Simulation summary

Formula	Symmetry	Theory	Remark	Result	experiment
Cr7N	P4/mmm, no. 123	r²SCAN	-	largest atom-resolved magnetic moment 3.29 Bohr magnetons; μ0M 0.56 T; magnitude of the spin polarization at the Fermi level 28 %	-
CdGe2VO6	R3, no. 146	r²SCAN+U	the magnetic order is undecided	largest atom-resolved magnetic moment 2.26 Bohr magnetons; μ0M 0.00 T; energy of the lowest non-ferromagnetic order relative to the ferromagnetic state -1 meV per magnetic atom	-
Mg5VO6	P4/mmm	r²SCAN	-	largest atom-resolved magnetic moment 2.11 Bohr magnetons; μ0M 0.00 T; energy of the lowest non-ferromagnetic order relative to the ferromagnetic state -265 meV per magnetic atom	-
MnScN2	P4/nmm	r²SCAN	-	largest atom-resolved magnetic moment 3.40 Bohr magnetons; μ0M 0.00 T; magnitude of the spin polarization at the Fermi level 0.00 %; energy of the lowest non-ferromagnetic order relative to the ferromagnetic state -114 meV per magnetic atom	-
BaLa5Ir3	C2/m, no. 12	r²SCAN	-	largest atom-resolved magnetic moment 0.05 Bohr magnetons; μ0M 0.00 T; magnitude of the spin polarization at the Fermi level 0.00 %; energy of the lowest non-ferromagnetic order relative to the ferromagnetic state -9 meV per magnetic atom	-
Ti4MnGaAl2	P4/mmm, no. 123	r²SCAN	-	largest atom-resolved magnetic moment 3.62 Bohr magnetons; μ0M 0.01 T; magnitude of the spin polarization at the Fermi level 33 %; energy of the lowest non-ferromagnetic order relative to the ferromagnetic state 60 meV per magnetic atom	-
Co2RuSb4	C2/m, no. 12	r²SCAN+rVV10	-	largest atom-resolved magnetic moment 0.79 Bohr magnetons; μ0M 0.00 T; magnitude of the spin polarization at the Fermi level 0.00 %; energy of the lowest non-ferromagnetic order relative to the ferromagnetic state -17 meV per magnetic atom	-
Sc5Ge2	Pnma, no. 62	r²SCAN	the magnetic order is undecided	largest atom-resolved magnetic moment 0.36 Bohr magnetons; μ0M 0.00 T; magnitude of the spin polarization at the Fermi level 0.00 %; energy of the lowest non-ferromagnetic order relative to the ferromagnetic state -1 meV per magnetic atom	-
Mn4CoGe	Cmmm, no. 65	r²SCAN	-	largest atom-resolved magnetic moment 3.61 Bohr magnetons; μ0M 0.00 T; magnitude of the spin polarization at the Fermi level 0.00 %; energy of the lowest non-ferromagnetic order relative to the ferromagnetic state -109 meV per magnetic atom	-
FrWCl7	P1	r²SCAN	the magnetic order is undecided	largest atom-resolved magnetic moment 0.58 Bohr magnetons; μ0M 0.00 T; energy of the lowest non-ferromagnetic order relative to the ferromagnetic state -1 meV per magnetic atom	-
Y2AgNiO5	P21/c	r²SCAN+U	the magnetic order is undecided	largest atom-resolved magnetic moment 1.04 Bohr magnetons; μ0M 0.09 T; energy of the lowest non-ferromagnetic order relative to the ferromagnetic state 0.0 meV per magnetic atom	-
ludwigite-type Ni5SnO4(BO3)2	Pnma, no. 62	r²SCAN+U	-	largest atom-resolved magnetic moment 1.70 Bohr magnetons; μ0M 0.00 T; energy of the lowest non-ferromagnetic order relative to the ferromagnetic state -16 meV per magnetic atom	-
Fe2Pd3Ge3	P63/mcm	r²SCAN	-	largest atom-resolved magnetic moment 2.32 Bohr magnetons; μ0M 0.00 T; magnitude of the spin polarization at the Fermi level 0.00 %; energy of the lowest non-ferromagnetic order relative to the ferromagnetic state -137 meV per magnetic atom	-
Ni2FeCrO5	C2/m, no. 12	r²SCAN+U	-	largest atom-resolved magnetic moment 3.69 Bohr magnetons; μ0M 0.00 T; energy of the lowest non-ferromagnetic order relative to the ferromagnetic state -110.1 meV per magnetic atom	-
Er4Fe2NiCuC4	P42/mmc, no. 131	r²SCAN	4f moments left out	largest atom-resolved magnetic moment 1.86 Bohr magnetons; μ0M 0.00 T; magnitude of the spin polarization at the Fermi level 0.00 %; energy of the lowest non-ferromagnetic order relative to the ferromagnetic state -34 meV per magnetic atom	-
CrTaMo4Te6	Pm, no. 6	r²SCAN+rVV10	-	largest atom-resolved magnetic moment 2.66 Bohr magnetons; μ0M 0.00 T; magnitude of the spin polarization at the Fermi level 0.00 %; energy of the lowest non-ferromagnetic order relative to the ferromagnetic state -50 meV per magnetic atom	-
Fe2GaGe	P4/mmm, no. 123	r²SCAN	-	largest atom-resolved magnetic moment 2.65 Bohr magnetons; μ0M 0.00 T; magnitude of the spin polarization at the Fermi level 0.00 %; energy of the lowest non-ferromagnetic order relative to the ferromagnetic state -34.2 meV per magnetic atom	-
Rh4O3	P-4m2, no. 115	r²SCAN	the magnetic order is undecided	largest atom-resolved magnetic moment 0.43 Bohr magnetons; μ0M 0.20 T; magnitude of the spin polarization at the Fermi level 34 %; energy of the lowest non-ferromagnetic order relative to the ferromagnetic state 3 meV per magnetic atom	-
SrFeCuAs2	P3m1, no. 156	r²SCAN	-	largest atom-resolved magnetic moment 3.20 Bohr magnetons; μ0M 0.00 T; magnitude of the spin polarization at the Fermi level 0.00 %; energy of the lowest non-ferromagnetic order relative to the ferromagnetic state -268 meV per magnetic atom	-
Mn5PtAs2	Amm2, no. 38	r²SCAN+rVV10	the magnetic order is undecided	largest atom-resolved magnetic moment 3.96 Bohr magnetons; μ0M 0.00 T; magnitude of the spin polarization at the Fermi level 0.00 %; energy of the lowest non-ferromagnetic order relative to the ferromagnetic state -146 meV per magnetic atom	-
CrCl2	I41/a, no. 88	r²SCAN+rVV10	-	largest atom-resolved magnetic moment 3.41 Bohr magnetons; μ0M 0.00 T; energy of the lowest non-ferromagnetic order relative to the ferromagnetic state -14 meV per magnetic atom	CrCl2 (Pnnm): ordered moment = 3.68 μB (for Cr, 4.2 K)
Sr4Co3RuO12	Pnnm	r²SCAN+U	the magnetic order is undecided	largest atom-resolved magnetic moment 2.72 Bohr magnetons; μ0M 0.64 T; magnitude of the spin polarization at the Fermi level 100 %; energy of the lowest non-ferromagnetic order relative to the ferromagnetic state 0.0 meV per magnetic atom	-
CoF3	C2/m, no. 12	HSE06	-	largest atom-resolved magnetic moment 3.17 Bohr magnetons; μ0M 0.00 T; energy of the lowest non-ferromagnetic order relative to the ferromagnetic state -150 meV per magnetic atom	CoF3 (rhombohedral VF3 type, R-3c): ordered moment = 4.4 μB (for Co, neutron diffraction)
MnFeO3	C2/m	r²SCAN+U	-	largest atom-resolved magnetic moment 3.63 Bohr magnetons; μ0M 0.00 T; energy of the lowest non-ferromagnetic order relative to the ferromagnetic state -194 meV per magnetic atom	-